Calculated properties

formula, symmetry, case, theory, remark, result
La4NiPdN4, "Cmmm, #65", ε_biax = +1.2% in the (001) plane, PET-OMat-S (machine-learned potential), -, E_strain 3.358 meV/atom; avg. in-plane stress (+ = tension) 2.459 GPa
Fe3As2O8, "P-1, #2", "+2% (001) biaxial strain, out-of-plane dimension fixed", PET-OMat-S (machine-learned potential), -, E_strain 5.106 meV/atom; avg. in-plane stress (+ = tension) 3.089 GPa
CaZnO2, "Pmmn, #59", ε_biax = +2.4% in the (001) plane, rigid-ion Morse (force field), -, E_strain 10.24 meV/atom; avg. in-plane stress (+ = tension) 5.745 GPa
Sc2IrAgAl4, "Amm2, #38", ε_biax = -1.5% in the (010) plane, MACE-MPA-0 (machine-learned potential), -, E_strain 4.282 meV/atom; avg. in-plane stress (+ = tension) -2.691 GPa
Cu2NiSn, "P4/mmm, #123", uniaxially strained by -3% along [110], WC, doubtful, E_strain 7.488 meV/atom
MnCu3Zn4, "P4/mmm, #123", ε_biax = +1.5% in the (100) plane, DFT-r2SCAN, doubtful, E_strain 2.924 meV/atom; avg. in-plane stress (+ = tension) 2.413 GPa
Si3C2Ge, "Cm, #8", ε_biax = +1.5% in the (001) plane, SevenNet-l3i5 (machine-learned potential), -, E_strain 2.591 meV/atom; avg. in-plane stress (+ = tension) 1.652 GPa
Ti2Co3NiAl10, Amm2, "+1.6% uniaxial strain along [010], other dimensions held", MACE-MPA-0 (machine-learned potential), -, E_strain 2.498 meV/atom; tension-positive uniaxial stress 3.527 GPa